Calculated properties

Within r2SCAN meta-GGA, Fe10Tm9Ge10 (#71) is found to have a total magnetization excluding 4f moments of 0.00 μB per formula unit.
RhEuRa2O6 (#225) was studied in r2SCAN meta-GGA, where its average volume per atom equals 15 A^3/atom.